## TiVSi2 [Pmmm, orthorhombic], tungsten dopant on a vanadium site, dopant: W, 12.5%
LDA results
DOS within ~0.4 eV of EF: 0.667 states/eV per atom

## Sn3SeS5 [R3, rhombohedral]
PBE+D3(BJ) results
volume: 23.0 A^3/atom